Simulation summary

r2SCAN meta-GGA predicts that a (132)-oriented surface of Ca13Rh2 (space group No. 2) (Ca13Rh2-terminated, with Ca13Rh2 beneath) has an E_surf of 0.54 J m⁻².

r2SCAN meta-GGA gives a (101)-oriented surface of Sr2MgPt4Sn3 (space group No. 115) (terminated by a half layer of Sr, with MgPt beneath) an electron work function of 2.93 eV.

r2SCAN meta-GGA gives a (001)-oriented surface of NiGe2 (space group No. 64) (terminated by 2 Ge, with Ge beneath and, on the other side, Ge-terminated, with 2 Ni beneath) a mean specific surface energy of 1.00 J m⁻² and a mean tensile surface stress τ (in-plane average) of 0.1 N/m.

r2SCAN+rVV10 predicts that a (010)-oriented surface of C4H16I4N2O2Pb (space group No. 14) (H-terminated, with HI beneath) has a mean in-plane tensile surface stress of 0.1 N/m.

r2SCAN+rVV10 with HSE06 band edges predicts that O vacancy in beta-V2O5 (space group P21/m) (site 2e at 0.68 0.25 0.0, in equilibrium with the phases into which the crystal would decompose) (remark: further charges may be stable) has a formation energy for EF in the middle of the band gap of 0.10 eV.

r2SCAN with HSE06 band edges predicts that Be on B's site in Tm4O4(BO3)Cl (space group P21/c) has a no-phonon line energy for electron trapping by the defect in charge state 0 of 5.38 eV, an E_rel (e⁻ capture at q = 0) of 1.31 eV, a mean phonon energy ħω for electron capture at q = 0 of 61 meV, a lower bound on the electron–phonon coupling strength (Huang–Rhys S) for electron capture at defect charge 0 of 21.6, a classical activation energy for non-radiative electron capture by a centre of charge 0 of 3.17 eV and a photoluminescence peak energy for radiative recombination of a conduction-band electron with the defect in charge state 0 of 4.08 eV.

r2SCAN+rVV10 predicts that a (110)-oriented surface of Ca5Ga2Sb6 (space group No. 55) (Ga-terminated, with Sb beneath) has an electron work function of 4.76 eV.

r2SCAN meta-GGA gives a (001)-oriented surface of SrRhGeN (space group No. 129) (SrN-terminated, with Ge beneath) an electron work function of 2.21 eV.